Calculated properties

Ca2Ni3Ge5 (space group Ibam) was studied in r²SCAN, where its principal EFG component Vzz at the Ca site equals 0.65 ×10²¹ V/m², its ηQ(Ca) equals 0.65, its Ca quadrupolar coupling constant CQ (absolute value) equals 0.638 MHz and its position of the highest-frequency peak in the calcium NQR spectrum equals 0.131 MHz.
Within r2SCAN+U shifted to the HSE06 gap, FeTi4(PO4)6 (space group C2) is found to have a threshold energy for direct absorption of 1 per micrometer of 2.93 eV, a computed E_onset − Eg of 0.01 eV, a threshold energy for direct absorption of 10 per micrometer of 4.20 eV, a direct contribution to the absorption coefficient at 589 nm of 0.00 per μm and a maximum theoretical PV efficiency for a 0.5-micrometer-thick absorber (direct absorption only) of 2.5 %.
Within r²SCAN, AlCu2Fe (space group P4/mmm, no. 123) is found to have a largest sphere-integrated spin magnetic moment of 2.47 μ_B.
Cs2Na2PuS4 (space group C2/m, no. 12) was studied in HSE06, where its computed direct band gap equals 1.94 eV.
Within r²SCAN, Tb5Rh4Ge10 (space group P4/mbm) is found to have a Tb 5d projected DOS at the Fermi level (states/eV per Tb atom) of 0.42, a Rh 4d projected DOS at the Fermi level (states/eV per Rh atom) of 0.38, a Ge 4s projected DOS at the Fermi level (states/eV per Ge atom) of 0.029 and a Ge 4p projected DOS at the Fermi level (states/eV per Ge atom) of 0.24.
Br6PbRb2Tl2 (space group C2/m, no. 12) was studied in r2SCAN+rVV10 shifted to the HSE06 gap, where its threshold energy for direct absorption of 1 per micrometer equals 3.80 eV, its computed E_onset − Eg equals 0.12 eV, its threshold energy for direct absorption of 10 per micrometer equals 4.10 eV, its direct contribution to the absorption coefficient at 589 nm equals 0.00 per μm and its maximum theoretical PV efficiency for a 0.5-micrometer-thick absorber (direct absorption only) equals 0.2 %.
AgIn3Y2 (space group Pmm2, no. 25) was studied in r²SCAN, where its average volume per atom equals 24.4 Å³/atom.
Within r2SCAN+rVV10, Br6In2Zr (space group P4/mnc, no. 128) is found to have an average QTAIM atomic volume of In of 30.8 Å³, an average QTAIM atomic volume of Zr of 12.5 Å³ and an average QTAIM atomic volume of Br of 34.8 Å³.
Bi3Al5S12 (space group Ia-3d) was studied in r2SCAN shifted to the HSE06 gap, where its refractive index in the long-wavelength limit equals 2.82, its high-frequency dielectric constant equals 7.94, its index of refraction n for 589 nm light equals 3.08, its Vd equals 8.5, its threshold energy for direct absorption of 1 per micrometer equals 2.98 eV and its computed E_onset − Eg equals 0.17 eV.
AgLuSn (space group P-62m, no. 189) was studied in r²SCAN, where its interband part of Im ε(ω) at a photon energy of 3 eV equals 19 and its interband part of Im ε(ω) at a photon energy of 5 eV equals 6.7.
Within r²SCAN, Al3AuGe2Mg3 (space group P-62m, no. 189) is found to have a principal EFG component Vzz at the Mg site of -0.58 ×10²¹ V/m², a ηQ(Mg) of 0.33, a Mg quadrupolar coupling constant CQ (absolute value) of 2.77 MHz, a position of the highest-frequency peak in the magnesium NQR spectrum of 0.814 MHz, a principal EFG component Vzz at the Al site of 0.88 ×10²¹ V/m² and a ηQ(Al) of 0.78.
MgRh8Y3 (space group R3m, no. 160) was studied in r²SCAN, where its average QTAIM atomic volume of Y equals 14.5 Å³, its average QTAIM atomic volume of Mg equals 6.3 Å³ and its average QTAIM atomic volume of Rh equals 19.6 Å³.
Within r²SCAN, NbMoC (space group Fdd2) is found to have a volume-normalized absorption cross section of a small nanosphere in water (400–700 nm) of 11 μm²/μm³ and a volume-normalized absorption cross section of a small nanosphere in water (700–1350 nm) of 4.8 μm²/μm³.
Within r2SCAN+rVV10, Cl18CsGdNb6 (space group R3, no. 146) is found to have an average volume per atom of 24.9 Å³/atom.
Au4Si2Y (space group Cmmm, no. 65) was studied in r²SCAN, where its 4d orbital population per Y atom (occupied states) equals 2.1, its centroid of the occupied Y 4d PDOS (EF = 0) equals -3.15 eV, its 5d orbital population per Au atom (occupied states) equals 9.6, its centroid of the occupied Au 5d PDOS (EF = 0) equals -5.26 eV, its 3p orbital population per Si atom (occupied states) equals 3.1 and its centroid of the occupied Si 3p PDOS (EF = 0) equals -4.56 eV.
Within r2SCAN+rVV10, Br12K6Mo (space group R-3, no. 148) is found to have a 3p orbital population per K atom (occupied states) of 6.0, a mean energy of the filled potassium 3p states measured from the valence band edge of -11.65 eV, a 4d orbital population per Mo atom (occupied states) of 4.7, a 4p orbital population per Br atom (occupied states) of 5.5 and a mean energy of the filled bromine 4p states measured from the valence band edge of -1.08 eV.
Within r²SCAN, AuMgSc (space group P-62m, no. 189) is found to have a D(EF) with spin-orbit interaction of 0.75 per eV per atom.
Within r2SCAN+rVV10, BeCN2 (space group Cm, no. 8) is found to have a 2p orbital population per C atom (occupied states) of 1.8, a mean energy of the filled carbon 2p states measured from the valence band edge of -6.47 eV, a 2p orbital population per N atom (occupied states) of 3.9 and a mean energy of the filled nitrogen 2p states measured from the valence band edge of -4.57 eV.
MnV4S8 (space group C2/m) was studied in r²SCAN, where its principal EFG component Vzz at the Mn site equals -2.09 ×10²¹ V/m², its ηQ(Mn) equals 0.67, its Mn quadrupolar coupling constant CQ (absolute value) equals 16.7 MHz and its position of the highest-frequency peak in the manganese NQR spectrum equals 4.66 MHz.
Within r²SCAN, Am2GaO7Sb (space group Imma, no. 74) is found to have an electron effective mass me* along the b direction of 3.0 m₀, an electron m* (∥ a) of 3.8 m₀ and an electron effective mass me* along the c direction of 5.3 m₀.
Within r²SCAN, Rh2SrTa (space group P4/mmm, no. 123) is found to have a bare Drude plasma energy of 3.95 eV, an unscreened plasma energy (minimum over polarisation directions) of 2.84 eV, a lowest bulk plasmon energy of 11.13 eV, a solar absorptivity of the opaque material of 46 %, a VLT (10 nm film) of 25 % and a hyperbolic spectral bandwidth Δ(ħω) of 0.00 eV.
Cs5Ce2F12 (space group C2/m) was studied in HSE06, where its computed direct band gap equals 0.20 eV.
Within r2SCAN shifted to the HSE06 gap, GaO6TbTe (space group P312, no. 149) is found to have a refractive index in the long-wavelength limit of 1.86, a high-frequency dielectric constant of 3.48, an index of refraction n for 589 nm light of 1.89, a long-wavelength refractive-index anisotropy of 0.030, a double refraction for 589 nm light of 0.031 and a Vd of 50.
C14 Laves phase Re2Sc was studied in r²SCAN, where its Re–Re nearest-neighbor distance equals 2.55 Å and its minimum Sc–Re interatomic distance equals 3.05 Å.
Within r2SCAN+rVV10, Na3Y3NpSe8 (space group R-3m) is found to have an electron band mass of 4.30 m₀.
S2SbV (space group C2/c, no. 15) was studied in r²SCAN, where its shear modulus equals 19.7 GPa, its Young's modulus equals 53.9 GPa, its Poisson's ratio σ equals 0.37, its D_calc equals 4.74 g/cc, its bulk modulus (K) equals 67.7 GPa and its universal anisotropic index equals 7.3.
Sc2SnZn16 (space group R3m, no. 160) was studied in r²SCAN, where its interband part of Im ε(ω) at a photon energy of 0.5 eV equals 62, its interband part of Im ε(ω) at a photon energy of 0.75 eV equals 54, its interband part of Im ε(ω) at a photon energy of 1 eV equals 49, its interband part of Im ε(ω) at a photon energy of 1.25 eV equals 39, its interband part of Im ε(ω) at a photon energy of 1.5 eV equals 36 and its interband part of Im ε(ω) at a photon energy of 2 eV equals 34.
Within r²SCAN, Ca2Rh3Si5 (space group C2/c, no. 15) is found to have an average volume per atom of 16.4 Å³/atom.
Within r²SCAN, InTi3 (space group Pm-3m, no. 221) is found to have a position of the reflectivity dip of 490 nm and a reflectance at the dip of 46 %.
Within r²SCAN, CuZn3Zr3 (space group Imm2, no. 44) is found to have a ρλ figure of merit along the worst transport axis of 42.6 ×10⁻¹⁶ Ω m² and a degree of spin polarization of the current of 19 %.
Within r²SCAN, Au8CaIn3 (space group R3m, no. 160) is found to have a CIE L* of 82, a CIE a* of 4, a CIELAB b* of 3 and a C* (CIELAB color) of 5.
Rh4Zn2GaSi (space group P4/mmm) was studied in r²SCAN, where its reflectivity at 450 nm equals 50 %, its reflectivity at 550 nm equals 49 %, its reflectivity at 633 nm equals 49 % and its reflectivity at 650 nm equals 49 %.